crystal & symmetry & case & functional & remark & me* [m_0] \\
\hline
Zr2S3Se & - & 2D form & GFN1-xTB (tight binding) & doubtful & 1.30 \\
TiSn2S6 & C2/m, monoclinic & 2D form, number of layers: 1 & LDA & - & 0.63 \\
Sn4S7Se & Cm, monoclinic & - & PBE+D3(BJ) & doubtful & 0.37 \\
In2SeS & R3m & sheet, 4 layers & PBE+D3 & - & 0.17 \\
Janus SnSSe & - & 2D form, 4 ML & PBE+D3 & - & 0.36 \\
Cs2Pt3S4 & Fmmm, orthorhombic & - & PBEsol & doubtful & 1.07 \\
Na2TaNbS6 & R3 & - & optB88-vdW & doubtful & 0.47 \\
Al5PAs4 & R3m, rhombohedral & - & rev-vdW-DF2 & - & 0.33 \\
Li2Ge2TaNbO10 & P2_1/m, monoclinic & - & PBE & doubtful & 2.48 \\
Zn4Ge2SnSiN8 & P1 & - & PBE & - & 0.18 \\
HfTi3O8 & I-42m, tetragonal & - & r²SCAN & doubtful & 1.32 \\
chalcopyrite silver aluminium telluride & - & - & r²SCAN & - & 0.14 \\
Na2AgCu3Cl6 & P31m, trigonal & - & PBE+D4 & - & 0.29 \\
SnSi2GeO8 & P1, triclinic & - & PBEsol & - & 0.62 \\
germanium monotelluride (GeTe) & - & 2D form & r²SCAN & doubtful & 0.10 \\
TiWO5 & Pmn2_1, orthorhombic & - & LDA & - & 0.79 \\